1. Ca₈Bi₃Sb₃ in C2, No. 5, T/K = 300: r2SCAN+rVV10 wavenumber below which modes carry 50% of the heat in a polycrystal with 100 nm grains 34 1/cm, wavenumber below which modes carry 90% of the heat in a polycrystal with 100 nm grains 80 1/cm
2. ordered Cd₀.₅Zn₀.₅Se in R3m, No. 160: r2SCAN+rVV10 and r2SCAN position of the strongest Raman peak 150 1/cm, Raman peak area percent (strongest line) 70, scattering efficiency of the strongest Raman line 200 ×10⁻⁹ per cm per sr, Raman scattering efficiency dS/dΩ summed over all modes 290 ×10⁻⁹ per cm per sr, average electronic contribution to the dielectric constant 6.54
3. LaNi₂P₂ in I4/mmm, No. 139: r2SCAN highest phonon energy ħω_max 42 meV
4. ZnNiSnF6 in P312: r2SCAN+U first-neighbor distance r(Ni–F) 2.01 Å, first-neighbor distance r(Zn–F) 2.03 Å, first-neighbor distance r(Sn–F) 2.41 Å
5. CuInGeSe₄ in I4̄, No. 82: r2SCAN+rVV10 E_form -0.45 eV/atom
6. Y4MgSe7 in Cm: r2SCAN+rVV10 and r2SCAN position of the strongest infrared absorption band 164 1/cm, intensity of the strongest IR band 697 km/mol, summed IR intensity ΣI_IR 4627 km/mol, ωLO,max 275 1/cm
7. Sn(SeO3)2 in P21/c: r2SCAN (∂Eg/∂T)_V at 300 K -1.18 meV/K, explicit (electron-phonon) part of the zero-point shift of Eg -538 meV, explicit electron-phonon contribution to the Eg shift at 300 K (zero-point plus thermal) -781 meV
8. potassium pentavanadate in P31m, No. 157: r2SCAN calculated energy band gap 2.44 eV